crystal  symmetry  case  method  remark  base-10 logarithm of the solid solubility of bromine at 100 °C in atoms per matrix atom  base-10 logarithm of the solid solubility of bromine at 400 °C in atoms per matrix atom  base-10 logarithm of the solid solubility of bromine at 800 °C in atoms per matrix atom
RuSi  Pm-3m, no. 221  Br interstitial, HBr and H2 partial pressures of 1 bar each, compound formation neglected  r2SCAN+rVV10 on rescaled r2SCAN geometries  not checked against measurements; the small cell strains the interstitial, raising its energy  -159.2  -90.4  -58.2
RhSi  Pnma, no. 62  Br interstitial, Br kicks out one Si and occupies its site, Br2 partial pressure of 1 bar, neglecting compound formation  r2SCAN+rVV10 on rescaled r2SCAN geometries  not checked against measurements; the lowest interstitial has a host atom off its site, which may take a high barrier to reach; the small cell strains the interstitial, raising its energy  -79.1  -45.9  -30.4
WC  P-6m2  interstitial Br, Br takes a site of C and pushes that atom out, under 1 bar each of HBr and H2, if no compound forms  r2SCAN  not checked against measurements; the small cell strains the interstitial, raising its energy  -159.6  -90.8  -58.8